PBEsol ΔSCF on r2SCAN+rVV10 geometries gives a surface N atom (bonded to 2 Si, and to C and Co of the adsorbate; 0.3 Å below the adsorbate-free surface's top heavy atom) beside intact adsorbed dicobalt hexacarbonyl tert-butylacetylene on beta-Si$_3$N$_4$ (0001) (clean surface) (coverage 0.67 per nm²) (remark: its lab check passed, but had no case like this; the surface is metastable, as it has a lower form; partly dissociated, with a bond stretched by over 18%; at best metastable, as a reacted form is lower; a bond of the surface opens) a core-level N 1s binding energy (from the vacuum level of the adsorbate-free surface, calibrated to one measured line) of 404.23 eV and a core-level N 1s binding-energy shift (relative to the substrate's own line) of 1.42 eV.